Crystal, Case, Theory, Remark, Result
LaCl3(10-10) surface, "reaction La(acnac)* + 2 Cl* → La vacancy + LaCl2(acnac)(g) (acnac = 4-iminopent-2-en-2-olate) at a top La atom (originally bonded to 8 Cl), A = 1.96 nm² per surface cell", rev-vdW-DF2//r2SCAN+rVV10, not checked against measurements, etch product desorption energy 4.22 eV
the reaction Ni(tmeda)Cl2* + SiH3* → Ni(tmeda)Cl* + SiH3Cl* on Ni/Si-terminated NiSi(010) (axes b < a < c), tmeda: tetramethylethylenediamine, RPBE//rev-vdW-DF2, "a pose with a barely broken bond is lower; the path may rise further; may include a sideways shift of the top layer, which this method favours; only an estimate, as no saddle converged", activation energy relative to the separately adsorbed reactants 0.55 eV
reconstructed clean β-Si3N4(0001) surface after replacement of 0.7 N atoms per nm² with 3 Br each, A = 1.50 nm² per surface cell, HSE06//r2SCAN+rVV10, "a rebuilt layer, which a real surface needn't reach", "change in the vacuum level from the unmodified surface, with potentials aligned deep in the slab 0.17 eV"
gas-phase ligand-exchange reaction TaHI4 + AlH3 → TaH2I3 + AlH2I, -, ωB97X-D3(BJ), -, "TS entropy at 298 K and 1 bar relative to separated reactants (singlet pathway, step 2 of 2) -160.4 J/(mol K); ΔZPE‡ relative to separated reactants (singlet path, step 2 of 2) 11.0 kJ mol⁻¹"